Within hybrid DFT (HSE06), Ni substituting for Hf in hafnon (HfSiO4) (charge 0, spin 1, about C1 symmetry, nucleus: Ni with 6 O at 2.02 to 2.21 Å, part of the defect and with the most spin) is found to have a site spin magnetisation (Voronoi-cell integration) of 1.781 electrons, a PAW-sphere s spin population of the atom of 0.003 electrons, a p-projected spin magnetization within the atom's PAW sphere of 0.003 electrons and a d-orbital spin population in the atom's PAW sphere of 1.756 electrons.